Simulation summary

compound, space group, case, method, remark, result
AlLa2O6Sc, "R-3, no. 148", "under biaxial strain of +1.6% in the (0001) plane, other dimensions fixed", GGA-PBEsol, -, "lowest Γ-point phonon frequency excluding acoustic modes (imaginary reported as negative) 46.12 1/cm; relative permittivity εr (electronic contribution, averaged over directions) 4.962; directionally averaged long-wavelength refractive index 2.228; refractive index difference ne − no -0.082"
CoTi, "Pm-3m, no. 221", "under biaxial strain of -4.5% in the (001) plane, other dimensions fixed", MEAM (force field), not the ground state, lowest Γ-point phonon frequency excluding acoustic modes (imaginary reported as negative) 311.9 1/cm
Ga2In2SSe3, "P3m1, no. 156", -, PET-MAD-S 1.6+D3(BJ) (machine-learned potential), -, lowest Γ-point phonon frequency excluding acoustic modes (imaginary reported as negative) 20.19 1/cm
AlCu, P4/mmm, -2% biaxial strain in the (110) plane, PET-OMAD-S (machine-learned potential), doubtful: it relaxed to a cell whose proportions differ from the given one's by over 8%, lowest Γ-point phonon frequency excluding acoustic modes (imaginary reported as negative) 223.0 1/cm
Fe2Pt3PdNi2, Pmm2, -, EAM (force field), -, lowest Γ-point phonon frequency excluding acoustic modes (imaginary reported as negative) 88.58 1/cm
CdF4Sr, "P4/mmm, no. 123", -, GGA-PBEsol, -, lowest Γ-point phonon frequency excluding acoustic modes (imaginary reported as negative) 109.2 1/cm
HfO6Pb2Zr, "P4mm, no. 99", -, MACE-MPA-0 (machine-learned potential), -, lowest Γ-point phonon frequency excluding acoustic modes (imaginary reported as negative) -58.51 1/cm
Al2AsGa2Sb3, "R3m, no. 160", -, PET-OMAD-S (machine-learned potential), -, lowest Γ-point phonon frequency excluding acoustic modes (imaginary reported as negative) 38.77 1/cm
Al2InSb3, "P3m1, no. 156", under an applied pressure of 1.5 GPa, MACE-MPA-0+D3(BJ) (machine-learned potential), -, lowest Γ-point phonon frequency excluding acoustic modes (imaginary reported as negative) 34.45 1/cm
C, "Fmmm, no. 69", -1% [100] uniaxial strain, optB88-vdW, -, lowest Γ-point phonon frequency excluding acoustic modes (imaginary reported as negative) 843.2 1/cm
coesite (O2Si), -, biaxially strained by -3% in the (001) plane, GGA-PBEsol, -, lowest Γ-point phonon frequency excluding acoustic modes (imaginary reported as negative) 83.00 1/cm
AlSb2Tl, "P-4m2, no. 115", [100]–[001] shear strain: +4.5%, PET-OMAD-S (machine-learned potential), -, lowest Γ-point phonon frequency excluding acoustic modes (imaginary reported as negative) 37.00 1/cm